Calculated properties

Within r²SCAN+U, Ca12 Cr11 O48 Ta1 (space group C222, #21) is found to have a bulk modulus of 79 GPa. Within r2SCAN, BeAl2SiN4 (space group Pna21) is found to have a magnetic moment of 0.0 μB per atom. Within HSE06, Ag1 Au3 O8 Sc4 (space group P6_3/mmc, #194) is found to have a calculated electronic band gap of 3.1 eV. Within r2SCAN, SnP2O6F2 (space group P-3) is found to have a bulk modulus of 18 GPa.